With MACE-MPA-0 (machine-learned potential), we obtain for Ba2PtCuSb2 [P-6m2] a shear modulus (Hill average) of 25.99 GPa, a Young's modulus (Hill average) of 66.30 GPa, an elastic constant C11 of 103.7 GPa, an elastic constant C12 of 52.49 GPa, an elastic constant C13 of 24.54 GPa and an elastic constant C33 of 60.38 GPa.
Calculations on orthorhombic B4P3Sb [Amm2, #38] with PBEsol yield a shear modulus (Hill average) of 130.0 GPa, a Young's modulus (Hill average) of 301.1 GPa, a Poisson's ratio (Hill average) of 0.158, a Vickers hardness (empirical estimate) of 19.63 GPa and a longitudinal speed of sound in a polycrystal of 8.835 km/s.
With MACE-MPA-0 (machine-learned potential), we obtain for orthorhombic CdTeO4 [Pmn2_1, #31] a shear modulus (Hill average) of 16.41 GPa, a Young's modulus (Hill average) of 43.44 GPa, a Poisson's ratio (Hill average) of 0.323, a longitudinal speed of sound in a polycrystal of 3.392 km/s, a transverse speed of sound in a polycrystal of 1.733 km/s and an elastic Debye temperature of 232.3 K.
With PET-OMat-S (machine-learned potential), we obtain for orthorhombic Ag2CdSnSe3Te [Ama2, #40] a shear modulus (Hill average) of 11.13 GPa, a Young's modulus (Hill average) of 30.53 GPa, a highest zone-centre vibration of the computed cell of 196.1 cm⁻¹, an energy relative to the Cm order of 39.63 meV/atom, a Poisson's ratio (Hill average) of 0.372 and a longitudinal speed of sound in a polycrystal of 3.142 km/s.
Calculations on trigonal Ga6P2BiSb3 [P3m1, #156] with SevenNet-0 (machine-learned potential) yield a shear modulus (Hill average) of 16.05 GPa, a Young's modulus (Hill average) of 42.82 GPa, an elastic constant C11 of 61.78 GPa, an elastic constant C12 of 31.93 GPa, an elastic constant C13 of 31.20 GPa and an elastic constant C33 of 76.10 GPa.
Calculations on orthorhombic NbMoPtAl5 [Pmm2, #25] with PET-OMAD-S (machine-learned potential) yield a shear modulus (Hill average) of 80.75 GPa, a Young's modulus (Hill average) of 204.6 GPa, a Poisson's ratio (Hill average) of 0.267, a longitudinal speed of sound in a polycrystal of 5.979 km/s, a transverse speed of sound in a polycrystal of 3.373 km/s and an elastic Debye temperature of 451.2 K.
Calculations on monoclinic Au2Cr2O7 [C2/m, #12] with SevenNet-0 (machine-learned potential) (remark: doubtful: it relaxed to a cell whose proportions differ from the given one's by over 8%) yield a shear modulus (Hill average) of 13.79 GPa, a Young's modulus (Hill average) of 35.30 GPa, a Poisson's ratio (Hill average) of 0.280, a longitudinal speed of sound in a polycrystal of 2.797 km/s, a transverse speed of sound in a polycrystal of 1.546 km/s and an elastic Debye temperature of 203.7 K.
With EAM (force field), we obtain for monoclinic TaW7 [C2/m, #12] a shear modulus (Hill average) of 144.8 GPa, a Young's modulus (Hill average) of 373.0 GPa, an energy relative to the Immm structure of -6.47 meV/atom, a Poisson's ratio (Hill average) of 0.288, a longitudinal speed of sound in a polycrystal of 5.062 km/s and a transverse speed of sound in a polycrystal of 2.764 km/s.